compound & symmetry & case & functional & remark & net spin on the atom (in its Voronoi cell) [electrons] \\
\hline
diamond cubic Si & #227 & Ge–Zn defect pair (Ge$_{Si}$–Zn$_{Si}$), charge 0, spin 1, about Cs symmetry, nucleus: Si with 3 Si at 2.33 to 2.35 Å and 1 Zn at 2.44 Å, 3.92 Å from the atom with the most spin, mean of 2 alike & r2SCAN on HSE06 geometries & the ground state is unsure & 0.192 \\